DFT results

At the RPBE level, monoclinic Br6Cs2GeSn [P21/m] (compare: mixture) shows a GGA-RPBE atomic volume of 51.57 Å3/atom and an E_form (GGA-RPBE) of -1.202 eV/atom.